First-principles data

* CsLaTe2 (R3m): SevenNet-0 (machine-learned potential) formation energy -1.5 eV per atom
* TiRh2Al (I4/mmm): DFT (r2SCAN) formation energy -1.1 eV per atom
* Y5NiAu4 (P4/mmm): hybrid DFT (HSE06) (remark: doubtful: it includes the strain energy of another functional's geometry) formation energy -0.8 eV per atom
* Ta2WMoS8 (P-6m2): r2SCAN+D3(BJ) formation energy -1.1 eV per atom
* InAl3P3Sb (Pm): MACE-MPA-0+D3(BJ) (machine-learned potential) formation energy -0.3 eV per atom
* MnFeCu4Ga6 (I4/mmm): DFT-PBEsol formation energy -0.1 eV per atom
* Cs2HfBr2Cl3I (Fmm2): DFT (LDA) (remark: doubtful: it includes the strain energy of another functional's geometry) formation energy -2.0 eV per atom
* SnGe4CSi2 (P1): DFT-PBEsol formation energy 0.2 eV per atom
* Ba3P2O2Se6 (P-3m1): DFT (LDA) (remark: doubtful: it includes the strain energy of another functional's geometry) formation energy -1.5 eV per atom
* BaZnCl4 (Pbcn): PET-OMat-S+D3(BJ) (machine-learned potential) formation energy -2.1 eV per atom
* RbKN6 (I422): DFT (LDA) formation energy -0.6 eV per atom
* MgPb2SnSe2S2 (P2_1/m): DFT (r2SCAN) (remark: doubtful: it includes the strain energy of another functional's geometry) formation energy -0.8 eV per atom
* Au4Pd3 (Immm): hybrid DFT (HSE06) formation energy -0.1 eV per atom
* Li2ScInTe4 (Fdd2): PET-OMAD-S (machine-learned potential) formation energy -0.8 eV per atom
* Sc3InS6 (R3): DFT (r2SCAN) formation energy -1.8 eV per atom
* Sr4BiBr5 (C2/m): DFT-PBEsol formation energy -1.9 eV per atom
* SrGe2 (R-3m): DFT (LDA) (remark: doubtful: it includes the strain energy of another functional's geometry) formation energy -0.5 eV per atom
* RaPdO2 (Cmcm): DFT (LDA) (remark: doubtful: it includes the strain energy of another functional's geometry) formation energy -1.8 eV per atom
* MnFe5Pt2Ni8 (P1): DFT (r2SCAN) formation energy -0.2 eV per atom
* MgCd2Zn5O8 (Pm): AM05 formation energy -1.5 eV per atom
* TaNb3Ir5 (Imm2): DFT (LDA) (remark: doubtful: it includes the strain energy of another functional's geometry) formation energy -0.5 eV per atom
* Zn5S3Se2 (Imm2): hybrid DFT (HSE06) (remark: doubtful: it includes the strain energy of another functional's geometry) formation energy -0.9 eV per atom
* Mn7P4 (P-6m2): DFT (r2SCAN) formation energy -0.5 eV per atom
* Mo2Rh2Pt5 (C2/m): PET-MAD-S 1.6 (machine-learned potential) formation energy -0.3 eV per atom
* VNi2Ga (P4/mmm): vdW-DF-cx (remark: doubtful: it includes the strain energy of another functional's geometry) formation energy -0.3 eV per atom
* Co3NiMn4 (Im-3m): RPA@PBEsol (remark: doubtful: it includes the strain energy of another functional's geometry) formation energy -0.1 eV per atom
* Nb3VO10 (Pm): r2SCAN+D3(BJ) formation energy -2.8 eV per atom
* Cd3Hg2S2Te3 (R3m): r2SCAN+D3(BJ) formation energy -0.4 eV per atom
* Ba2SiSeS4 (Cm): DFT-PBEsol formation energy -1.3 eV per atom
* CdGa2Se2Te2 (P1): DFT-PBEsol formation energy -0.4 eV per atom
* Ag2Cr2TiSe6 (P-31m): MACE-MPA-0 (machine-learned potential) formation energy -0.5 eV per atom
* GaAlAsSb (Cm): hybrid DFT (HSE06) (remark: doubtful: it includes the strain energy of another functional's geometry) formation energy 0.0 eV per atom